* orthorhombic BAlAs2 (Pmm2), +3% biaxial strain in the (001) plane: DFT (LDA) volume 18 Å³ per atom
* W3Rh5 (Amm2): WC (remark: doubtful: the average over energy may be far from the value at the Fermi level itself, and can even change the other way) density of states within about 0.2 eV of the Fermi level 0.819 states/eV per atom
* orthorhombic Mo5Pt (Cmmm): DFT (r2SCAN) density 11.99 g/cm³, mean distance to the nearest neighbour 2.696 Å, lattice constant a 4.326 Å, lattice constant b 13.00 Å, lattice constant c 3.324 Å, mean distance from the Mo site to its first shell of neighbours 2.887 Å
* rhombohedral Al5N2P3 (R3m), -2.4% uniaxial strain along [11-20], other dimensions held: hybrid DFT (HSE06) calculated band gap 0.4 eV
* cubic Ti3Pt (Pm-3n), -2% biaxial strain in the (111) plane: MEAM (force field) energy relative to the unstrained cell 7.219 meV/atom, mean in-plane stress, positive in tension -3.662 GPa
* monoclinic GaSBr (C2/m): DFT (LDA) calculated smallest direct gap 2.107 eV
* rhombohedral BaPdZnAl (R3m): rMS-RPBEl volume 25 Å³ per atom
* hexagonal TiNbWN3 (P-6): AM05 calculated band gap 0.0 eV
* orthorhombic HgZn3SeTe3 (Pmm2): LAK (remark: doubtful: it includes the strain energy of another functional's geometry) energy of formation -0.5 eV per atom
* tetragonal Sc4In2O (I4/mmm): MACE-MPA-0 (machine-learned potential) lowest optical phonon at the zone centre (negative if imaginary) 79.63 cm⁻¹
* tetragonal ZrTa (P4/nmm), on the lattice of ZrMo: vdW-DF-cx calculated band gap 0.0 eV
* MoPd2 (Immm): PET-MAD-S 1.6 (machine-learned potential) (remark: without LO-TO splitting) top optical phonon 222 cm⁻¹
* triclinic Au5Ge (P-1): DFT-PBEsol (remark: doubtful: the k-mesh, or the interpolation on it, may be too coarse) lattice constant a 3.958 Å, lattice constant b 5.056 Å, lattice constant c 5.925 Å
* tetragonal ordered Mg2Sn0.5Ge0.5 (P4/mmm): hybrid DFT (HSE06) (remark: doubtful: it includes the strain energy of another functional's geometry) energy of mixing from Mg2Ge and Mg2Sn in the Fm-3m structure 18.20 meV/atom
* orthorhombic V6B3C (Amm2): DFT-PBEsol (remark: without LO-TO splitting) top optical phonon 775 cm⁻¹
* tetragonal La3FeSb (P4mm): PET-OMat-S (machine-learned potential) (remark: without LO-TO splitting) top optical phonon 159 cm⁻¹